Compound & Symmetry & System & Theory & Remark & Result \\
\hline
hexagonal CdAuHf$_{4}$C$_{2}$ & P$\bar{6}$m2, #187 & - & TM & - & ΔE$_{f}$ -0.69 eV atom⁻¹ \\
NaInGeS4 & I-4 & - & PBEsol & - & B$_{0}$ 22 GPa \\
orthorhombic Cr$_{5}$Ge & Cmmm, #65 & - & SevenNet-l3i5 (machine-learned potential) & - & shear modulus (VRH average) 46.44 GPa; aggregate Young's modulus Y (VRH) 129.2 GPa; ν$_{VRH}$ 0.391; polycrystalline longitudinal elastic wave velocity v$_{l}$ 5.824 km/s; shear sound speed (polycrystalline) 2.467 km/s; Debye temperature from elastic wave velocities 362.1 K \\
orthorhombic Zn$_{3}$IrZr$_{4}$ & Pmmm, #47 & - & PBEsol & - & volume per atom 17.6 Å3/atom \\
tetragonal SnSr$_{2}$O$_{4}$ & P4$_{2}$/ncm, #138 & - & PBEsol & - & volume per atom 14.9 Å3/atom \\
Pb6CdSnSe8 & P2/m & - & HSE06 & - & ΔE$_{f}$ -0.58 eV atom⁻¹ \\
rhombohedral InPdPt$_{2}$Mg$_{4}$ & R$\bar{3}$m, #166 & on the lattice of Mg4Pt2PdAg & r2SCAN+rVV10+SOC & - & D(E) averaged from about 0.2 eV below to about 0.2 eV above E$_{F}$ 0.263 states/eV per atom \\
monoclinic C$_{6}$H$_{6}$ClN & P2$_{1}$/m, #11 & - & r2SCANh & - & theoretical band gap E$_{g}$ 4.73 eV \\
tetragonal AgCa$_{2}$ & I4/mcm, #140 & - & HSE06 & - & D(E) averaged from about 0.2 eV below to about 0.2 eV above E$_{F}$ 0.567 states/eV per atom \\
rhombohedral InGdS$_{2}$ & R$\bar{3}$m, #166 & - & PBEsol+SOC & - & theoretical band gap E$_{g}$ 0.20 eV \\
orthorhombic Si$_{4}$CSn$_{3}$ & Pmm2, #25 & +1% biaxial strain in the (001) plane & SCAN & - & D(E) averaged from about 0.2 eV below to about 0.2 eV above E$_{F}$ 0.118 states/eV per atom \\
tetragonal SnIn$_{6}$Ag & P4/mmm, #123 & - & PBEsol & doubtful & D(E) averaged from about 0.2 eV below to about 0.2 eV above E$_{F}$ 0.464 states/eV per atom \\
hexagonal CuCa & P6$_{3}$/mmc, #194 & - & SevenNet-l3i5 (machine-learned potential) & - & elastic tensor component C$_{44}$ 7.12 GPa; ν$_{VRH}$ 0.307; polycrystalline longitudinal elastic wave velocity v$_{l}$ 3.174 km/s; shear sound speed (polycrystalline) 1.676 km/s; Debye temperature from elastic wave velocities 185.3 K \\
rhombohedral Pb$_{2}$GeI$_{6}$ & R$\bar{3}$m, #166 & - & rVV10 & - & electron effective mass 0.37 m_0 \\
tetragonal CoSi$_{4}$O$_{10}$ & P4/ncc, #130 & - & HSE06+D3 & - & volume per atom 13.3 Å3/atom \\
monoclinic CaSi$_{2}$O$_{5}$ & - & - & PBEsol & doubtful & hole effective mass (harmonic mean over directions) 2.408 m_0 \\